Simulation summary

ZrAgSi (I4/mmm)
functional: DFT (PBEsol)
DOS within ~0.2 eV of EF: 0.282 states/eV per atom

Sn5SSe3Te (I4mm, No. 107)
functional: hybrid DFT (HSE06)
theoretical min. direct gap: 0.225 eV

brownmillerite Sr2In2O5, biaxially strained by +1.6% in the (100) plane
functional: hybrid DFT (HSE06)
theoretical bandgap: 2.32 eV

NbOBr3 (Aem2, No. 39), fixed VOBr3 cell
functional: r2SCAN+D3(BJ)
direction-averaged hole mass mh (harmonic mean): 2.240 m0